Calculated properties

* Zr3W3Ge2Si in P-62m: rev-vdW-DF2 calculated Eg 0.0 eV